Calculations on bis(ethylcyclopentadienyl)ruthenium adsorbed on a full inhibitor layer of (dimethylamino)trimethylsilane (bound by SiMe3(NMe2) → SiC3H9* + C2H6N*; 0.8 per nm²) on pristine amorphous HfO2 (1.19 nm² cell, gas at 10 Pa) with transition-state theory on HSE06-D3(BJ)//r²SCAN+rVV10 (remark: not checked against measurements; one patch of a glass that a learned potential made; with estimated vibrations) yield a log10 of the equilibrium fractional coverage by the intact molecule, ignoring reactions (250 °C) of -2.2.
With transition-state theory on HSE06-D3(BJ)//r²SCAN+rVV10, we obtain for MoCl5 adsorbed on a full inhibitor layer of (dimethylamino)dimethyl(octyl)silane (bound by SiMe2(nOct)(NMe2) + H* → SiC10H23* + C2H7N; 2.8 per nm²) on non-crystalline SiO2 with 4.1 surface OH groups per square nanometer (1.45 nm² cell, gas at 10 Pa) (remark: not checked against measurements; one patch of a glass that a learned potential made; the slab has a lower form; with estimated vibrations) a log10 of the equilibrium fractional coverage by the intact molecule, ignoring reactions (400 °C) of -6.2.
Calculations on the reaction Ru(EtCp)2 → Ru(EtCp)* + EtCp* (Ru(EtCp)2 = bis(ethylcyclopentadienyl)ruthenium) at a full inhibitor layer of butanal (bound by butanal → C4H7O* + ½ H2; 6.1 per nm²), less one molecule per cell, on bare Co(0001) (1.47 nm² cell, gas at 10 Pa) with transition-state theory on rev-vdW-DF2//r²SCAN+rVV10 (remark: not checked against measurements; from a constrained structure, not a true saddle; the inhibitors move aside, over an unknown barrier; the reference layer relaxed to a lower form; with estimated vibrations) yield a log10 of the rate constant of the reaction from the adsorbed state in s⁻¹ (250 °C) of -57.1.
With r²SCAN+rVV10, we obtain for HfCl4 adsorbed on a full inhibitor layer of butanoic acid (bound by nPrCOOH → C4H7O2* + ½ H2; 6.1 per nm²), less one molecule per cell, on bare Cu(111) (1.48 nm² cell) (remark: it binds more strongly between the inhibitors) a shortest distance from the molecule's Hf to an inhibitor's H of 2.93 Å, a height of the precursor's Hf above the undisturbed layer's top heavy atom of 2.7 Å and a net Bader charge of the adsorbed molecule of 0.00 e.
With transition-state theory on ωB97M-V//r²SCAN+rVV10, we obtain for GaCl3 adsorbed on a full inhibitor layer of aniline (bound by aniline + OH* → C6H6N* + H2O; 4.5 per nm²), less one molecule per cell, on non-crystalline Al2O3 with 7.2 surface OH groups per square nanometer (1.11 nm² cell) (remark: not checked against measurements; it binds more strongly between the inhibitors; one patch of a glass that a learned potential made; rates may be too high at low temperature; the slab has a lower form; with estimated vibrations) a Arrhenius activation energy of molecular desorption (250 °C) of 1.29 eV, a log10 of the rate constant of molecular desorption in s⁻¹ (150 °C) of 3.2, a log10 of the rate constant of molecular desorption in s⁻¹ (250 °C) of 6.1 and a log10 of the rate constant of molecular desorption in s⁻¹ (350 °C) of 8.1.
With r²SCAN+rVV10, we obtain for H2 adsorbed on a full inhibitor layer of butylphosphonic acid (bound by BuPO3H2 + OH* → PC4H10O3* + H2O; 3.4 per nm²) on amorphous MoO3 with 4.1 OH per nm² (a model of molybdenum's native oxide) (1.46 nm² cell) (remark: one patch of a glass that a learned potential made; the reference surface relaxed to a lower form) a change in the cell's dipole moment on adsorption (positive if its positive end points outward) of -0.01 e Å, a zero-point correction to the adsorption energy of 0.05 eV and a harmonic entropy of adsorption (250 °C, 1 bar) of -71 J/(mol K).
Calculations on the reaction Ru(PhEt)(Et-chd) → Ru(PhEt)* + Et-chd (Ru(PhEt)(Et-chd) = (1-ethyl-1,4-cyclohexadiene)(ethylbenzene)ruthenium) on wurtzite CoO(0001) with 5.7 bridging OH per nm² (a model of native cobalt oxide) (1.40 nm² cell, gas at 10 Pa) with transition-state theory on optB88-vdW//r²SCAN+rVV10 (remark: r2SCAN+rVV10 missed its lab check on sticking probabilities; a lower path may exist; crowded by its periodic images; this method nearly closes the oxide's gap) yield a Arrhenius activation energy of the reaction from the adsorbed state (250 °C) of 1.07 eV and a log10 of the rate constant of the reaction from the adsorbed state in s⁻¹ (250 °C) of 3.4.
With rev-vdW-DF2//r²SCAN+rVV10, we obtain for the reaction MoO2Cl2 → MoO2Cl* + Cl* at a full inhibitor layer of (dimethylamino)trimethylsilane (bound by SiMe3(NMe2) → SiC3H9* + C2H6N*; 1.1 per nm²), less one molecule per cell, on Mo(110)-(2×1)-O (0.5 ML, threefold hollow sites) (1.82 nm² cell) (remark: not checked against measurements; an unconfirmed saddle) a transition-state energy (relative to the separated reactants) of -1.87 eV, an activation barrier (from the adsorbed state) of 0.37 eV and a shift of the transition-state energy by the inhibitor (inhibited less uninhibited surface, each at its best site) of -0.17 eV.